Calculations on CuGeY (space group #186) with PET-OMAD-S (machine-learned potential) yield a C44 of 69.29 GPa, a Hill-averaged Poisson ratio of 0.247, a polycrystalline longitudinal elastic wave velocity vl of 4.889 km/s, a polycrystalline shear wave velocity of 2.834 km/s and a ΘD (elastic) of 355.4 K. Calculations on AlV₂ (space group #63) with BLYP yield an electronic density of states near the Fermi level (within about 0.2 eV) of 0.935 states/eV per atom. With LDA, we obtain for AlNaSe₂ (space group #5) (ε_[010] = -2.4%, uniaxial) a calculated lowest direct band-gap energy E_dir of 2.578 eV. With PET-OMat-S (machine-learned potential), we obtain for ordered HgSe₀.₅S₀.₅ (space group #12) (with the lattice vectors of Pb₂SeS) a lowest zone-center optical phonon frequency (negative if imaginary) of -62.73 1/cm.